| compound | space group | case | method | remark | result |
|---|---|---|---|---|---|
| ordered WS<sub>0.5</sub>Se<sub>1.5</sub> | Pmm2 | antimony at the selenium position (site 1 of 3), 1/12 substitution | LDA | doubtful | cell spin magnetic moment 0.010 Bohr magnetons; largest atomic spin magnetic moment 0.002 Bohr magnetons |
| ordered Sn<sub>0.2</sub>Si<sub>0.3</sub>Ge<sub>0.5</sub> | Cm | boron at the silicon position (site 1 of 3), 1/9 substitution | r2SCAN | - | unit-cell parameter a 13.47 Å; unit cell dimension b 4.002 Å; unit cell dimension c 9.900 Å; average nearest-neighbor distance at the 4-coordinate dopant site 2.140 Å; volume change per atom -2.841 % |
| Au<sub>2</sub>Cu<sub>8</sub>Ge | C2/m | - | r2SCAN | - | unit-cell parameter a 12.95 Å; unit cell dimension b 5.244 Å; unit cell dimension c 4.520 Å; density ρ 10.80 g cm⁻³; average nearest-neighbor distance ⟨d<sub>NN</sub>⟩ 2.546 Å; lattice angle β of the conventional cell 102.3 deg |
| B<sub>4</sub>HfIr<sub>3</sub> | P-3 | neutral hafnium vacancy defect, 48 atoms per supercell, pure elements as reference | PET-OMat-S (machine-learned potential) | - | formation energy E<sub>f</sub> 3.2 eV |
| Cr<sub>4</sub>Se<sub>8</sub>Sr | R-3m | tantalum at the chromium position (site 1 of 2), 1/8 substitution | PBEsol | - | N(E) within ~0.4 eV of E<sub>F</sub> 0.407 states/eV per atom; spin polarization near the Fermi level 66.82 %; cell spin magnetic moment 19.15 Bohr magnetons; largest atomic spin magnetic moment 2.757 Bohr magnetons |
| CaPb<sub>2</sub>S<sub>3</sub>SnTe | Pm | - | MACE-MPA-0 (machine-learned potential) | - | mean atomic volume 29 Å3/atom |
| I<sub>6</sub>RbScTl<sub>2</sub> | R3 | magnesium at the thallium position (site 1 of 2), 1/6 substitution | MS0 | - | cell spin magnetic moment 1 Bohr magnetons; largest atomic spin magnetic moment 0.571 Bohr magnetons |
| BaGaBO3F2 | P63/m | Zn substituting for Ga, 1 in 6 | PBEsol | - | substitution energy E<sub>sub</sub> 3.4 eV |
| SnGeTe2 | Cm | - | HISS | - | calculated bandgap 0.4 eV |
| AsMo<sub>2</sub>P<sub>2</sub> | Cm | - | PBEsol | - | N(E) within ~0.4 eV of E<sub>F</sub> 0.416 states/eV per atom; mixing energy relative to Mo<sub>2</sub>P<sub>3</sub> and Mo<sub>2</sub>As<sub>3</sub> in the C2/m structure 8.496 meV atom⁻¹ |
| MnAlB | C2/m | - | r2SCAN | - | unit-cell parameter a 7.531 Å; unit cell dimension b 2.928 Å; unit cell dimension c 5.600 Å |
| AlGeSc | P4/nmm | neutral aluminum vacancy defect, 24 atoms per supercell, pure elements as reference | PBEsol | - | formation energy E<sub>f</sub> 0.6 eV |